Ba$_2$Pt$_6$SnGe (C2/m, no. 12), neutral Pt-site vacancy ($\mathrm{V_{Pt}}$) (site 1 of 2), 30-atom supercell; HSE06; electronic DOS in a window of about ±0.4 eV centered on the Fermi energy: 0.310 states/eV per atom
Mn2Ag13Bi6O18 (R3m), close pair; HSE06; electronic DOS in a window of about ±0.4 eV centered on the Fermi energy: 0.081 states/eV per atom; electron spin polarization in an energy window around E$_F$: 3.73 %; net spin magnetic moment per cell: 5 μB; max. atomic spin moment m$_s$: 2.249 μB
Co5Ga3 (Cmmm); r2SCAN; electronic DOS in a window of about ±0.4 eV centered on the Fermi energy: 0.522 states/eV per atom; electron spin polarization in an energy window around E$_F$: -24.74 %; max. atomic spin moment m$_s$: 2.189 μB
Ir2CoNiAl4 (P4/mmm); PBEsol+SOC; electronic DOS in a window of about ±0.4 eV centered on the Fermi energy: 0.418 states/eV per atom; max. atomic spin moment m$_s$: 0.306 μB; largest magnitude of the atomic orbital moment μ$_L$: 0.006 μB
HfTi$_4$C$_2$N$_3$ (C2/m, no. 12), neutral N-site vacancy ($\mathrm{V_{N}}$) (next to 2 Hf and 4 Ti), 30-atom supercell; r2SCAN; electronic DOS in a window of about ±0.4 eV centered on the Fermi energy: 0.315 states/eV per atom
CrNi$_7$ (Fm$\bar{3}$m, no. 225), neutral Ni-site vacancy ($\mathrm{V_{Ni}}$) (next to 2 Cr and 10 Ni), 32-atom supercell; PBEsol; electronic DOS in a window of about ±0.4 eV centered on the Fermi energy: 1.584 states/eV per atom; electron spin polarization in an energy window around E$_F$: -4.88 %; net spin magnetic moment per cell: 18.2 μB; max. atomic spin moment m$_s$: 1.998 μB
NbW$_3$Al$_2$N$_6$ (R3, no. 146); r2SCAN+SOC; electronic DOS in a window of about ±0.4 eV centered on the Fermi energy: 0.374 states/eV per atom
Ca$_2$IrInN (P4/mmm, no. 123), Mn substitutional on Ir ($\mathrm{Mn_{Ir}}$), 1/6 substitution; r2SCAN; electronic DOS in a window of about ±0.4 eV centered on the Fermi energy: 0.419 states/eV per atom; electron spin polarization in an energy window around E$_F$: 5.87 %; max. atomic spin moment m$_s$: 3.066 μB
Ba$_2$Ga$_3$Si (Fmmm, no. 69); r2SCAN+SOC; electronic DOS in a window of about ±0.4 eV centered on the Fermi energy: 0.422 states/eV per atom
Ti$_2$Ir$_2$Co$_2$ZnAl (P$\bar{4}$m2, no. 115), neutral Ir on the Ti site ($\mathrm{Ir_{Ti}}$) (site 2 of 2), 32-atom supercell; r2SCAN+rVV10; electronic DOS in a window of about ±0.4 eV centered on the Fermi energy: 0.368 states/eV per atom; electron spin polarization in an energy window around E$_F$: 29.05 %; net spin magnetic moment per cell: 8.182 μB; max. atomic spin moment m$_s$: 1.416 μB
rhombohedral perovskite lanthanum cobaltite; PBEsol; electronic DOS in a window of about ±0.4 eV centered on the Fermi energy: 0.685 states/eV per atom
TaWS$_2$Se$_2$ (R3m, no. 160); rVV10; electronic DOS in a window of about ±0.4 eV centered on the Fermi energy: 0.378 states/eV per atom; G$_H$: 30.91 GPa; E$_{VRH}$: 77.83 GPa; C11: 179.6 GPa; C12: 51.61 GPa; C13: 14.66 GPa
HfZr$_2$PtAu$_2$Al$_3$ (Amm2, no. 38); r2SCAN-L; electronic DOS in a window of about ±0.4 eV centered on the Fermi energy: 0.415 states/eV per atom
Si$_{11}$C (P3m1, no. 156); LDA; electronic DOS in a window of about ±0.4 eV centered on the Fermi energy: 0.070 states/eV per atom
CaPdIn (P31m, no. 157), neutral Pd-site vacancy ($\mathrm{V_{Pd}}$) (next to 3 Ca and 6 In), 27-atom supercell; r2SCAN+SOC; electronic DOS in a window of about ±0.4 eV centered on the Fermi energy: 0.465 states/eV per atom
PtCu3 (Pm-3m), neutral Pt vacancy, 32-atom cell; PBEsol; electronic DOS in a window of about ±0.4 eV centered on the Fermi energy: 0.459 states/eV per atom
ZrRuAl (P31m, no. 157), Cd substitutional on Al ($\mathrm{Cd_{Al}}$), 1/9 substitution; MS-PBEl; electronic DOS in a window of about ±0.4 eV centered on the Fermi energy: 0.685 states/eV per atom
Pt$_6$Pd$_2$Cu (P$\bar{6}$m2, no. 187); HSE06; electronic DOS in a window of about ±0.4 eV centered on the Fermi energy: 0.783 states/eV per atom
Ti$_2$Ta$_2$Pt$_4$Al$_3$Cu$_5$ (Fmm2, no. 42); r2SCAN; electronic DOS in a window of about ±0.4 eV centered on the Fermi energy: 0.467 states/eV per atom
MoPd$_{12}$Au$_3$ (P4/mmm, no. 123); PBEsol; electronic DOS in a window of about ±0.4 eV centered on the Fermi energy: 1.090 states/eV per atom
Ru2BiO6 (P-31m); HSE06; electronic DOS in a window of about ±0.4 eV centered on the Fermi energy: 0.585 states/eV per atom
MnRh$_6$SiAs$_3$ (P$\bar{6}$m2, no. 187); r2SCAN; electronic DOS in a window of about ±0.4 eV centered on the Fermi energy: 0.436 states/eV per atom; electron spin polarization in an energy window around E$_F$: -8.43 %; max. atomic spin moment m$_s$: 4.497 μB
Fr$_2$AlSb$_2$ (C2/c, no. 15); HSE06 (remark: doubtful: the average over energy may be far from the value at the Fermi level itself, and can even change the other way); electronic DOS in a window of about ±0.4 eV centered on the Fermi energy: 0.702 states/eV per atom
Ca$_2$Pd$_3$NiAs$_4$ (P$\bar{4}$m2, no. 115), neutral Ni self-interstitial ($\mathrm{Ni_{i}}$), 30-atom supercell; HSE06; electronic DOS in a window of about ±0.4 eV centered on the Fermi energy: 0.354 states/eV per atom